DFT results

Task: estimate the r²SCAN+rVV10 result for structurally rearranged fluorine-bearing amorphous HfO2 with 5.0 oxygen atoms per square nanometer each replaced by 2 F (A = 1.20 nm² per surface cell) (remark: a rebuilt layer, which a real surface needn't reach; one patch of a glass that a learned potential made).
Answer: mean QTAIM (Bader) atomic charge of added F bonded to 2 Hf -0.76 e and average F-Hf distance for added F with 2 bonded Hf neighbors 2.108 Å